Simulation summary

| Formula | Space group | Theory | Result |
|---|---|---|---|
| monoclinic SrLaMgRuO6 | Pc | r²SCAN | C44 84.2 GPa; C55 85.3 GPa; C66 76.1 GPa; C15 -5.3 GPa; C25 -1.2 GPa; C35 2.1 GPa |
| tetragonal potassium magnesium hydride (K3MgH5) | I4/mcm | r²SCAN | formation enthalpy -0.30 eV atom⁻¹ |
| orthorhombic sodium barium technetium nitride (NaBa2TcN4) | Pmmn | r²SCAN with spin–orbit coupling | r2SCAN+SOC band gap 1.59 eV |
| monoclinic gadolinium titanium oxide (Gd2Ti2O7) | C2/m | r²SCAN | Ti quadrupolar coupling magnitude 20.4 MHz; highest NQR transition frequency for Ti 4.32 MHz |